Simulation summary

Sn2Si2Ge3C in Cm
functional: DFT (r2SCAN)
D(E) averaged from about 0.2 eV below to about 0.2 eV above E_F: 0.153 states/eV per atom

ReFe3 in P63/mmc, (10-11) surface, 8.8 Å film
functional: DFT-PBEsol
remark: doubtful
D(E) averaged from about 0.2 eV below to about 0.2 eV above E_F: 1.197 states/eV per atom